DFT results

Compound	Symmetry	System	Functional	Remark	Result
orthorhombic SnSi₄C	No. 44	biaxially strained by -3.6% in the (001) plane	r²SCAN	-	longest distance from Si to its first shell of neighbours 2.534 Å; strain normal to the (001) plane 3.355 %
AlRuO3	Pm-3m	-	r²SCAN	doubtful	density of states within about 0.2 eV of the Fermi level 0.740 states/eV per atom
rhombohedral RbNCO	No. 160	at the lattice parameters of KNCO	GGA-PBEsol	-	static dielectric constant 3.6
tetragonal Cr₂LaSi₂	No. 139	under uniaxial strain of +0.8% in the [110] direction	GGA-PBEsol	-	magnetic moment 0.00 μB per atom
monoclinic In₅BAs₆	No. 6	biaxially strained by +1% in the (001) plane	PET-OMAD-S (machine-learned potential)	-	energy relative to the unstrained cell 1.680 meV/atom; mean in-plane stress, positive in tension 1.092 GPa
monoclinic Sn₃Pb₂O₈	No. 12	at the lattice parameters of Ca₂Sn₃O₈	GGA-PBEsol	-	elastic Debye temperature 243.8 K
orthorhombic PtCoRhTa	No. 47	under uniaxial strain of +1% in the [001] direction	SevenNet-0 (machine-learned potential)	-	energy relative to the unstrained cell 0.904 meV/atom; uniaxial stress, positive in tension 2.022 GPa
rhombohedral CIn₄Cl₆O	No. 160	-	LDA	-	electron effective mass 0.98 electron masses
orthorhombic ZrHfSc₆	No. 25	-	HSE	-	density of states within about 0.2 eV of the Fermi level 1.254 states/eV per atom
orthorhombic Ni₂Te	No. 63	-	vdW-DF2	-	density of states within about 0.2 eV of the Fermi level 1.335 states/eV per atom
trigonal Zn₅MgTe₆	No. 156	-	MACE-MPA-0 (machine-learned potential)	-	volume 30.7 Å³ per atom
hexagonal SnAg₃	No. 194	-	revTPSS	-	density of states within about 0.2 eV of the Fermi level 0.269 states/eV per atom